Calculations on oxygen vacancy (V_O) in the vicinity of the Al₂SiO₅/GaN(0001) interface (3.3 Å from interface 2 into the amorphous Al₂SiO₅, N-polar (0001̄) GaN/Al₂SiO₅ interface, site with 1 Al + 1 Si neighbours) with TASK (remark: one site in one model; a metastable level in HSE06; a nearby site is lower; a lower state of another sort isn't counted; includes a wider rearrangement of the stack; a lower structure may be missing; the same calculation in HSE06 missed its lab check) yield an E(+2/+1) − EV, with EV of GaN of 2.92 eV.

With HISS, we obtain for C on Ga's site with added H near the interface of Al2O3 on GaN(0001) (1.3 Å inside GaN from interface 1, Al₂O₃/GaN on the (0001) Ga face) (remark: one site in one model; a metastable level in HSE06; the passivant doesn't stay bonded at the defect; the same calculation in HSE06 missed its lab check) an E(+1/0) − EV, with EV of GaN of 1.54 eV.

With TASK, we obtain for substitutional Ga on the Si site near the interface of SiO₂ on the polar faces of GaN (GaN(0001)/a-SiO₂, Ga face, interface 1, 2.0 Å into a-SiO₂, site coordinated by 4 O) (remark: one site in one model; one charge is only metastable; involves a charge at which the stack's own anions bond to each other; the same calculation in HSE06 missed its lab check) an E(+1/0) − EV, with EV of GaN of -0.63 eV.

Calculations on an Al vacancy near the pseudomorphic Al₀.₅Ga₀.₅N/GaN(0001) interface (depth 1.6 Å in Al₀.₅Ga₀.₅N from interface 1, GaN Ga-face (0001) contacting Al₀.₅Ga₀.₅N, bonded to 4 N) with TASK (remark: one site in one model; a metastable level in HSE06; the defect moves or rebonds away from this site; the same calculation in HSE06 missed its lab check) yield an E(+3/+2) − EV, with EV of GaN of 0.50 eV.